Calculated properties

At the HSE06 level, the Ag(Ti) defect in rutile (TiO2) (charge 0, spin 1/2, about D2h symmetry, nucleus: Ag with 6 O at 2.00 to 2.09 Å, part of the defect and with the most spin) (remark: transition-metal guests' couplings missed their lab check; this charge is never the stable one; the orbital term is left out, and may be large) shows an anisotropic ¹⁰⁷Ag hyperfine constant b (A∥ = a + 2b) of -27.5 MHz.